Simulation summary

Crystal & Space group & Case & Method & Remark & Approximate Zr share of the projected DOS at the Fermi level [%] & Approximate Si share of the projected DOS at the Fermi level [%] \\
\hline
dizirconium silicide (Zr$_{2}$Si) & I4/mcm, #140 & randomly placed Zr vacancies, defect concentration 9% on the Zr sublattice, 6.2 per 100 sites overall, FM starting configuration & GGA-PBEsol & from only one cell; not fully relaxed; relaxed without spin & 95 & 5 \\